First-principles data

Task: estimate the r2SCAN on r2SCAN+rVV10 geometries result for one H2O molecule in amorphous SiO_x network with stoichiometry x = 1.75 (represented by Si40O70) (energetically preferred site in one glass model, centered 2.82 Å from the nearest atom of the unperturbed network, closest approach H–O at 2.11 Å) (remark: not checked against measurements; the glass is a bond-switching model).
Answer: E_sol (vs. free gas, < 0 if bound) -0.42 eV

Q: What does r2SCAN+rVV10 give for one H2O molecule in organosilica glass (SiCOH) with equimolar CH3 and Si (model composition Si22C22O33H66) (energetically preferred site in one glass model, centered 1.33 Å from the nearest atom of the unperturbed network, closest approach H–O at 1.87 Å) (remark: not checked against measurements; the glass is a bond-switching model)?
A: The E_sol (vs. free gas, < 0 if bound) is -0.58 eV and the ZPE correction to the solution energy is 0.09 eV.

Task: estimate the r2SCAN+rVV10 result for one H2 molecule in amorphous Nb2O5 (at one cell's lowest site, centred 2.43 Å from the nearest atom of the undisturbed glass, closest contact H to O 2.16 Å) (remark: not checked against measurements; a learned potential made the glass).
Answer: E_sol (vs. free gas, < 0 if bound) -0.16 eV and ZPE correction to the solution energy 0.12 eV

Q: What does DFT (r2SCAN) give for Na on Mo's site in MoSi2 [I4/mmm] (remark: not checked against measurements; may not be converged with the cell's size)?
A: The dissolution energy of Na with elemental bulk Na and Mo as reference states is 4.95 eV.

Task: estimate the DFT (r2SCAN) result for one Cl atom captured by the Al monovacancy in gold dialuminide [Fm-3m] (Cl with 4 Au and 6 Al neighbors, incl. vacancy formation, μ_Cl from HCl with H2 released, μ_Al from pure Al) (remark: not checked against measurements).
Answer: heat of solution without zero-point correction 2.87 eV and ZPE-corrected solution energy 2.85 eV

Task: estimate the RPBE on rescaled r2SCAN geometries result for an interstitial He atom in molybdenum [Im-3m] (most favorable site, He coordination: 4 Mo, reference state: He(g)) (remark: not checked against measurements).
Answer: heat of solution without zero-point correction 5.48 eV and ZPE-corrected solution energy (ZPE from r2SCAN) 5.57 eV

Task: estimate the DFT (r2SCAN) result for Pt substituting for Ta in tantalum disilicide [P6222] (chemical potentials bounded by the elemental phases or spontaneous vacancy formation, competing compounds not considered) (remark: not checked against measurements).
Answer: dissolution energy of Pt from bulk Pt (Ta-rich) 2.07 eV and dissolution energy of Pt from bulk Pt (Si-rich) 0.69 eV

Q: What does PBEsol on r2SCAN geometries give for an extra Si atom in amorphous Ta4N5 (relaxed from the largest voids, mean over sites) (remark: not checked against measurements; a learned potential made the glass; the glass settled further at some sites)?
A: The solution energy relative to bulk Si is 0.23 eV.

Task: estimate the DD-PBE0 on r2SCAN geometries result for an extra Mo atom in amorphous Zr2Al2O7 (charge +5, Fermi level at mid-gap, mean over cells' lowest sites) (remark: not checked against measurements; a learned potential made the glass).
Answer: dissolution energy with respect to a free Mo atom -4.02 eV

Task: estimate the PBEsol on rescaled r2SCAN geometries result for an interstitial Cl atom in nickel monosilicide [Pnma] (most stable site, Cl takes a site of Si and pushes that atom out, Cl next to 6 Ni and 3 Si, one Si atom moved from its own site to a site of Ni, host Ni displaced off the lattice sites, Cl taken from HCl with release of H2) (remark: not checked against measurements; the small cell strains the interstitial, raising its energy).
Answer: heat of solution without zero-point correction 5.48 eV and ZPE-corrected solution energy (ZPE from r2SCAN) 5.47 eV

Task: estimate the optB86b-vdW on r2SCAN geometries result for Cu substituting for N in titanium(III) nitride [Fm-3m] (chemical potentials bounded by the elemental phases or spontaneous vacancy formation, competing compounds not considered) (remark: not checked against measurements).
Answer: dissolution energy of Cu from bulk Cu (Ti-rich) 3.25 eV and dissolution energy of Cu from bulk Cu (N-rich) 5.77 eV

Q: What does r2SCAN on r2SCAN+rVV10 geometries give for one HCl molecule in fluorosilicate glass (SiOF) with 7% F (modelled as Si36F8O68) (at one cell's lowest site, centred 2.9 Å from the nearest atom of the undisturbed glass, closest contact H to F 2.32 Å) (remark: not checked against measurements; the glass is a bond-switching model)?
A: The E_sol (vs. free gas, < 0 if bound) is -0.16 eV.

Q: What does optB86b-vdW on r2SCAN geometries give for Mg substituting for Al in scandium trialuminide [Pm-3m] (chemical potentials bounded by the elemental phases or spontaneous vacancy formation, competing compounds not considered) (remark: not checked against measurements)?
A: The dissolution energy of Mg from bulk Mg (Al-rich) is 0.46 eV and the dissolution energy of Mg from bulk Mg (Sc-rich) is -0.18 eV.

Q: What does PBEsol on r2SCAN geometries give for Ag substituting for N in molybdenum mononitride [Pnma] (chemical potentials bounded by the elemental phases or spontaneous vacancy formation, competing compounds not considered) (remark: not checked against measurements; the perfect host can distort, which makes this less sure)?
A: The dissolution energy of Ag from bulk Ag (Mo-rich) is 6.31 eV and the dissolution energy of Ag from bulk Ag (N-rich) is 7.38 eV.

Task: estimate the optB86b-vdW on r2SCAN geometries result for Li on Si's site in CoSi2 [Fm-3m] (rich limits set by the pure elements or spontaneous vacancies, ignoring other compounds) (remark: not checked against measurements).
Answer: dissolution energy of Li from bulk Li (Co-rich) 0.65 eV and dissolution energy of Li from bulk Li (Si-rich) 1.32 eV

Q: What does DD-PBE0 on r2SCAN geometries give for an interstitial In atom in sp²-bonded a-BN (q = +2, midgap Fermi level, mean over the most stable site in each supercell) (remark: not checked against measurements; the glass is a bond-switching model; the glass settled further in some cells; charge or spin leaves the guest in some cells; this method may prefer other sites)?
A: The dissolution energy with respect to a free In atom is -0.29 eV.

Q: What does DD-PBE0 on r2SCAN geometries give for an interstitial Mg atom in a-SiO2 with an OH:Si ratio of 1:6 (defect charge 0, energetically preferred site of each cell, arithmetic mean over cells) (remark: not checked against measurements; the glass is a bond-switching model)?
A: The dissolution energy with respect to a free Mg atom is -2.04 eV.

Task: estimate the DFT (r2SCAN) result for interstitial F in TiAl3 [I4/mmm] (most stable site, F next to 2 Al and 1 Ti, F taken from F2 gas) (remark: not checked against measurements).
Answer: heat of solution without zero-point correction -1.44 eV and ZPE-corrected solution energy -1.41 eV

Task: estimate the DFT (r2SCAN) result for one F atom captured by the Ti monovacancy in dititanium nitride [P42/mnm] (F coordinated by 5 Ti and 2 N, vacancy formation energy included, F referenced to F2 gas and removed Ti to elemental Ti) (remark: not checked against measurements).
Answer: heat of solution without zero-point correction -0.34 eV and ZPE-corrected solution energy -0.32 eV

Q: What does DFT (r2SCAN) give for one S atom captured by the Si monovacancy in titanium disilicide [Fddd] (S with 5 Ti and 7 Si neighbors, including Si vacancy formation, chemical potentials from gaseous S2 for S and the pure element for Si) (remark: not checked against measurements)?
A: The heat of solution without zero-point correction is -0.84 eV and the ZPE-corrected solution energy is -0.82 eV.

Q: What does optB86b-vdW on r2SCAN geometries give for Ag on Si's site in Ti5Si3 [P63/mcm] (remark: not checked against measurements)?
A: The dissolution energy of Ag with elemental bulk Ag and Si as reference states is 2.82 eV.

Task: estimate the r2SCAN+rVV10 on r2SCAN geometries result for an extra Cu atom in porous organosilicate glass (SiCOH) with two methyl groups to three Si (charge -1, Fermi level at mid-gap, mean over cells' lowest sites) (remark: not checked against measurements; the glass is a bond-switching model).
Answer: solution energy relative to bulk Cu 4.24 eV and dissolution energy with respect to a free Cu atom 0.11 eV

Task: estimate the PBEsol on r2SCAN geometries result for Cu on Ta's site in Ta4N5 [I4/m] (rich limits set by the pure elements or spontaneous vacancies, ignoring other compounds) (remark: not checked against measurements).
Answer: dissolution energy of Cu from bulk Cu (Ta-rich) 3.88 eV and dissolution energy of Cu from bulk Cu (N-rich) 1.04 eV

Task: estimate the PBEsol on r2SCAN geometries result for cadmium interstitial in amorphous SiO2 (q = +1, midgap Fermi level, mean over the most stable site in each supercell) (remark: not checked against measurements; a learned potential made the glass).
Answer: solution energy relative to bulk Cd 1.98 eV and dissolution energy with respect to a free Cd atom 0.78 eV

Task: estimate the PBEsol on rescaled r2SCAN geometries result for vacancy-trapped oxygen in aluminium [Fm-3m] (O coordination: 3 Al, incl. E_f(vacancy), O source: H2O, H2 released) (remark: not checked against measurements).
Answer: heat of solution without zero-point correction -0.16 eV and ZPE-corrected solution energy (ZPE from r2SCAN) -0.37 eV

Q: What does r2SCAN+rVV10 give for one Kr atom in HfSiO4 in the amorphous state (energetically preferred site in one glass model, centered 2.97 Å from the nearest atom of the unperturbed network, closest approach Kr–O at 3.08 Å) (remark: not checked against measurements; a learned potential made the glass)?
A: The E_sol (vs. free gas, < 0 if bound) is -0.22 eV and the ZPE correction to the solution energy is 0.01 eV.

Task: estimate the PBEsol on rescaled r2SCAN geometries result for one C atom captured by the Cu monovacancy in copper dialuminide [I4/mcm] (5-fold Al-coordinated C, relative to the defect-free host, chemical potentials of diamond and pure Cu) (remark: not checked against measurements).
Answer: heat of solution without zero-point correction 2.14 eV

Q: What does rev-vdW-DF2 on r2SCAN+rVV10 geometries give for one triplet O2 molecule in Si2N2O in the amorphous state (at the minimum-energy site of one simulation cell, centre 2.42 Å from the closest atom of the guest-free glass, closest contact O···O = 2.54 Å) (remark: not checked against measurements; a learned potential made the glass; the search can miss sites where the gas takes an electron or reacts)?
A: The E_sol (vs. free gas, < 0 if bound) is 0.45 eV.

Task: estimate the DFT (r2SCAN) result for an interstitial H atom in hafnium(IV) carbide [Fm-3m] (most favorable position, H 1-fold coordinated by C, with respect to H in gaseous H2) (remark: not checked against measurements).
Answer: heat of solution without zero-point correction 0.80 eV and ZPE-corrected solution energy 0.98 eV

Q: What does PBEsol on rescaled r2SCAN geometries give for interstitial N in W [Im-3m] (most stable site, N next to 6 W, N taken from NH3 with release of H2) (remark: the same calculation in r2SCAN missed its lab check on heats of solution)?
A: The heat of solution without zero-point correction is 2.38 eV and the ZPE-corrected solution energy (ZPE from r2SCAN) is 1.97 eV.

Task: estimate the r2SCAN+rVV10 on r2SCAN geometries result for an extra Zn atom in hydrogenated amorphous silicon carbide (SiC:H) with 42% H (q = +2, midgap Fermi level, mean over the most stable site in each supercell) (remark: not checked against measurements; the glass is a bond-switching model; charge or spin leaves the guest in some cells).
Answer: solution energy relative to bulk Zn 4.06 eV and dissolution energy with respect to a free Zn atom 2.38 eV

Q: What does RPBE on r2SCAN geometries give for tin interstitial in amorphous Ta50N32O18 (inserted into the largest voids, then relaxed, average over sites) (remark: not checked against measurements; a learned potential made the glass)?
A: The solution energy relative to bulk Sn is 1.83 eV.